diamond cubic silicon, cobalt interstitial (Co<sub>i</sub>), charge +1, spin 1, about Td symmetry, nucleus: Si with 4 Si at 2.35 to 2.36 Å, 4.73 Å from the atom with the most spin, mean of 4 alike / r2SCAN on HSE06 geometries (remark: the isotropic part lacks core polarization) / isotropic ²⁹Si hyperfine coupling a 0.69 MHz / axial ²⁹Si hyperfine coupling b (A∥ = a + 2b) -0.15 MHz